Task: estimate the r2SCAN+rVV10 result for SiO$_{2}$ (101) (P4$_{1}$2$_{1}$2) on a hexagonal BN (0001) substrate.
Answer: work of separation per unit area 0.93 J/m^2, shortest nearest-neighbor distance across the interface 1.49 Å and interface dipole barrier 2.39 eV

Q: What does r2SCAN+rVV10 give for hexagonal BN (0001) on a rhombohedral CuAlO$_{2}$ (01-12) substrate?
A: The work of separation per unit area is 0.40 J/m^2, the shortest nearest-neighbor distance across the interface is 2.92 Å and the interface dipole barrier is -0.27 eV.

Task: estimate the r2SCAN+rVV10 result for TaO$_{2}$ (110) on a Cs$_{2}$Se$_{3}$ (110) substrate (remark: this method failed a lab check: work of separation).
Answer: work of separation per unit area 0.86 J/m^2

Q: What does r2SCAN+rVV10 give for NiGe (001) on a V$_{3}$Sn (100) substrate?
A: The work of separation per unit area is 3.18 J/m^2, the shortest nearest-neighbor distance across the interface is 2.44 Å and the contact potential difference Φ(NiGe) − Φ(V$_{3}$Sn) is 0.83 eV.